Q: What does B3LYP-D4/C-PCM give for the second transition state in the aqueous cleavage of the In-O bond of In(OH)2(H2O)-OIn(OH)2(H2O) (a cluster model of In2O3) by two HF (3 further explicit waters, etchant at 1 mol/L, its parts already together, a path on which the metal first binds the new group; at this point: In-F forms)?
A: The In-O distance (bond to the leaving group) is 2.105 Å, the magnitude of the imaginary frequency is 76 cm-1, the In-F distance (forming bond) is 2.993 Å and the angle between the forming bond and the bond to the leaving group is 83 degrees.

Q: What does r2SCAN+rVV10 give for the TiC(100)-supported Sb_5 cluster (bare support) (lowest form found, unreacted with the surface) (remark: this method missed its lab check)?
A: The binding energy per atom against isolated adatoms (positive if bound) is 0.54 eV, the energy to detach one atom as an isolated adatom is 0.34 eV, the binding energy per atom against free atoms (positive if bound) is 3.24 eV and the energy to split into adsorbed clusters of 3 and 2 atoms is -0.03 eV.

Q: What does DD-PBE0 on HSE06 geometries give for Pd on Zn's site in wurtzite ZnO [P63mc] (charge -1, spin 1/2, about Cs symmetry, nucleus: O with 4 Zn at 1.98 to 1.99 Å, 3.09 Å from the atom with the most spin)?
A: The isotropic ¹⁷O hyperfine coupling a is -22.2 MHz, the axial ¹⁷O hyperfine coupling b (A∥ = a + 2b) is -3.25 MHz, the quadrupole coupling eQVzz/h of ¹⁷O is 0.53 MHz and the net spin on the atom (in its Voronoi cell) is 0.023 electrons.

Q: What does r2SCAN-D4/SMD//B3LYP-D4 give for the cleavage of the Si–Si bond in the Si cluster model SiH(SiH3)2-SiH3 by aqueous OH⁻ (1 further explicit water, etchant at 1 mol/L, associative path) (remark: this method missed its lab check; with so few waters the barrier may be far off)?
A: The Gibbs energy barrier at 25 °C (largest rise from the reactants or any minimum reached first) is 33.8 kJ/mol and the log10 of the Eyring rate per bond in s⁻¹ (25 °C, 1 mol/L of etchant) is 6.9.

Task: estimate the DFT-HSE06 result for the complex formed by a Ga-site vacancy and a substitutional Sn impurity at the Ga site (V_Ga–Sn_Ga) in gallium mononitride (charge +1, spin 3/2, about Cs symmetry, nucleus: Sn with 4 N at 1.99 to 2.08 Å, part of the defect, 4.67 Å from the atom with the most spin) (remark: the ground state is unsure; the isotropic part lacks core polarization).
Answer: principal ¹¹⁹Sn hyperfine value (smallest in size) 14.9 MHz, principal ¹¹⁹Sn hyperfine value (middle in size) 16.0 MHz and principal ¹¹⁹Sn hyperfine value (largest in size) 17.4 MHz

Task: estimate the r2SCAN+rVV10 result for ZrO2 (polar orthorhombic Pca2₁) doped with Sc on 12.5% of the cation sublattice and charge-balanced by vacancies on 3.12% of O sites (clamped to the polar phase's (001) plane at +2% biaxial strain, in its own lowest orientation, one quasi-random Zr28Sc4O62 cell) (remark: not checked against measurements; the polar phase is strongly distorted).
Answer: energy relative to the polar Pca21 film -14.1 meV per formula unit

Q: What does r2SCAN with a full core hole give for an O atom (neighbours Zn at 2.00 Å (which has 4 O), Ga at 2.05 Å (5 O), In at 2.15 Å (6 O), In at 2.32 Å (6 O)) in amorphous In-Ga-Zn-O (In:Ga:Zn = 2:3:1) (defect-free, quenched sample 2, 1 eV broadening, energy scale calibrated to ZnO's measured peak) (remark: such values missed their lab check; a learned potential made the glass)?
A: The onset of the O K-edge absorption (where the cross-section reaches 0.25 Mb) is 532.23 eV, the centroid of the O K-edge absorption (over 528 to 548 eV) is 538.18 eV, the peak energy of the O K-edge absorption (1st of 3 peaks) is 534.3 eV, the peak energy of the O K-edge absorption (2nd of 3 peaks) is 539.6 eV and the peak energy of the O K-edge absorption (3rd of 3 peaks) is 547.0 eV.

Task: estimate the ωB97X-D3(BJ) result for an intermediate of the gas-phase reaction Ru(cyclo[CHCHCHCHN])(EtCp) + Si(NH2)4 → Ru(cyclo[CHCHCHCHN])(NH2) + Si(NH2)3(cyclo[C(CH2CH3)CHCHCHCH]) (singlet, with both the old and the new bonds; second reactant: a molecular model of an amino group; surface modeled: silicon nitride).
Answer: Ru-C distance (bond that the reaction breaks) 2.19 Å, Ru-C Mayer bond order (bond that the reaction breaks) 1.17, Si-N distance (bond that the reaction breaks) 1.94 Å, Si-N Mayer bond order (bond that the reaction breaks) 0.79, Ru-N distance (bond that the reaction forms) 2.06 Å and Ru-N Mayer bond order (bond that the reaction forms) 0.63

Q: What does r2SCAN+rVV10 give for the reaction Al-O-H* + AlMe3 → Al-O-AlMe2* + CH4 (next cycle's ligand exchange; following O-H* + AlMe3 → O-AlMe2* + CH4 and then O-AlMe2* + H2O → O-AlMe(OH)* + CH4 and then O-AlMe(OH)* + H2O → O-Al(OH)2* + CH4; the grafted Al is bonded to one O and one OH of the surface) on hydroxylated α-cristobalite SiO2(101) (single silanols, 4.9 OH/nm²) (1.63 nm² cell) (remark: the reference surface relaxed to a lower form; the starting fragment isn't quite the equation's)?
A: The zero-point correction to the activation barrier (from the adsorbed state) is -0.11 eV, the zero-point correction to the transition-state energy (relative to the separated reactants) is -0.04 eV, the zero-point correction to the adsorption energy before reaction is 0.08 eV and the zero-point correction to the reaction energy (from the separated reactants to the separated products) is 0.02 eV.

Task: estimate the PBEsol on HSE06 geometries result for C on O's site next to Ga on Al's site in α-Al2O3 [R-3c] (charge 0, spin 1, about C1 symmetry, nucleus: Al with 5 O at 1.85 to 1.99 Å and 1 C at 1.94 Å, 1.94 Å from the atom with the most spin).
Answer: quadrupole coupling eQVzz/h of ²⁷Al -9.55 MHz and net spin on the atom (in its Voronoi cell) 0.036 electrons

Task: estimate the r2SCAN+rVV10 on rev-vdW-DF2 geometries result for an ordered monolayer of the alkyne C12H5F17 (R-C≡CH → RCC* + ½ H2, R = 1H,1H,2H,2H-perfluorodecyl) on Co(0001) (clean surface) (2.72 molecules per nm², 1 per cell) (remark: this kind of calculation missed its lab check; such changes were mostly too negative).
Answer: change in work function on coating 0.26 eV

Q: What does harmonic transition-state theory on RPBE//rev-vdW-DF2 give for the decomposition of CH3CH(CH3)OH* to CH3CH(CH3)O* + H* over Rh(111) in the presence of coadsorbed cyclopentadienyl (Cp) at 1.9 nm⁻² (1.57 nm² cell) (remark: any barrier to entering the layer is left out; may be too fast, as any rise to the separated fragments isn't counted)?
A: The log10 of the reaction probability per collision from the gas (300 °C, if the layer doesn't block it) is -12.7.

Q: What does DFT-PBEsol give for the RuAl(110)-supported Sn_2 cluster (bare support) (lowest form found, unreacted with the surface) (remark: the same calculation in r2SCAN+rVV10 missed its lab check; the program warned about an electronic state)?
A: The binding energy per atom against free atoms (positive if bound) is 4.70 eV.

Task: estimate the HSE06 on r2SCAN geometries result for an H atom (of a hydroxyl; nearest O at 0.973 and 2.10 Å; its O has Ga at 1.86 Å (which has 4 O), Zn at 1.95 Å (4 O)) at interstitial H (charge +1; as a hydroxyl; nearest metals Ga at 2.4 Å, Zn at 2.6 Å, Zn at 2.9 Å, Ga at 3.2 Å and Zn at 3.2 Å) in gallium zinc oxide (amorphous, 1 Ga per 1 Zn) (remark: such values missed their lab check, which had only other elements; a learned potential made the glass; includes a lasting rearrangement of the glass).
Answer: quadrupole coupling C_Q of ²H 0.272 MHz and field-gradient asymmetry η 0.08

Q: What does HISS give for an O-vacancy–N complex near the interface of non-crystalline Al2O3 on ZnO(11-20) (0.5 Å into the ZnO from interface 1) (remark: one site in one model; a metastable level in HSE06; the defect moves or rebonds away from this site; includes a wider rearrangement of the stack; an unsure charge correction; its depth differs with its charge; the same calculation in HSE06 missed its lab check)?
A: The transition level above valence band of ZnO (+4/+3) is 0.61 eV.

Q: What does r2SCAN+rVV10 on rescaled rev-vdW-DF2 geometries give for migration of the O atom from a deeper site toward the Al-terminated (100) surface of NiAl (1.5 O atoms/nm², from its most stable site up to 2.15 Å deep to that on the surface) (remark: not checked against measurements; run without spin, though it may be magnetic)?
A: The overall barrier (without zero-point energy) is 0.58 eV.

Task: estimate the r2SCAN+rVV10 result for a top Ga atom (originally bonded to 5 F) carrying 1 DME (DME = 1,2-dimethoxyethane) on GaF3(01-12) at its fivefold site (2.01 nm² cell).
Answer: Bader charge of the Ga atom 2.23 e, total Bader charge of the ligands 0.23 e, outward displacement of the Ga atom 0.26 Å, length of the Ga atom's shortest bond to the surface 1.87 Å and number of the Ga atom's remaining bonds to the surface 5

Q: What does r2SCAN+rVV10 give for antipolar orthorhombic (Pbca) Hf0.5Zr0.5O2 with N on 3.12% of the anion sites and F on 3.12% of the anion sites (stress-free, one quasi-random Hf16Zr16O60N2F2 cell)?
A: The effective coordination number of Hf is 6.8, the mean bond length of Hf is 2.137 Å, the effective coordination number of Zr is 6.8, the mean bond length of Zr is 2.150 Å, the effective coordination number of O is 3.4 and the mean bond length of O is 2.140 Å.

Task: estimate the LAK on r2SCAN geometries result for an O atom (bonded to 3 In; 2.91 Å from the defect) at interstitial H (charge +1; as a hydroxyl; nearest metals In at 2.5 Å, In at 2.7 Å, In at 2.9 Å, In at 3.2 Å and In at 3.3 Å) in indium gallium oxide (amorphous, 3 In per 1 Ga) (remark: such values missed their lab check; a learned potential made the glass).
Answer: quadrupole coupling C_Q of ¹⁷O 4.18 MHz

Task: estimate the PBEsol on r2SCAN geometries result for Ta_Ru substitutional defect in amorphous Ru37Ta37N26 (mean over sites) (remark: not checked against measurements; a learned potential made the glass; only 1 site gave a value; sites were chosen for an easy hop of the host's atom).
Answer: binding energy to a neighbouring Ru vacancy (positive if they attract) -0.11 eV

Task: estimate the CCSD(T)//ωB97X-D3(BJ) result for the gas-phase reaction between InF3 and SiF2 yielding the insertion product In(SiF3)F2.
Answer: reaction enthalpy at 298 K -279.4 kJ/mol

Q: What does ωB97X-D3(BJ) give for the gas-phase abstraction NbH3Cp2 + CH3 → NbH2Cp2 + CH4?
A: The activation entropy at 298 K and 1 bar (from separated reactants, doublet path) is -124.6 J/(mol K) and the zero-point contribution to the activation enthalpy (from separated reactants, doublet path) is 3.5 kJ/mol.

Task: estimate the DFT-r2SCAN result for an O atom (bonded to 2 Ga and 1 Zn; 3.19 Å from the defect) at an O vacancy with one H 2.9 Å away (charge -1; as H on metal; the missing O was bonded to 3 Ga; the metals nearest to the vacant site are Ga at 1.5 Å, Ga at 1.6 Å, Ga at 2.1 Å, Ga at 3.1 Å and Ga at 3.5 Å) in gallium zinc oxide (amorphous, 5 Ga per 1 Zn) (remark: not checked against measurements; a learned potential made the glass; metals trap two of the electrons; without the cell's charged background, about 0.2 eV higher per unit of positive charge; with the core hole its sign may differ).
Answer: initial-state O 1s binding-energy shift (relative to its element's mean in the defect-free film) -0.20 eV and initial-state O 1s binding-energy shift (relative to the same atom without the defect) -0.10 eV

Task: estimate the DFT-r2SCAN result for InSb (space group F-43m) doped with 4.5×10²⁰ cm⁻³ Te occupying 3.12% of the Sb sublattice (periodic array of neutral dopants, at the undoped r2SCAN+rVV10 lattice) (remark: not checked against measurements; rough, as the carriers share unlike valleys).
Answer: mean linear lattice strain if the cell were freed 0.216 %, linear lattice strain per dopant density 4.78 Å³ and calculated change in the band gap from the dopants' lattice strain alone -0.039 eV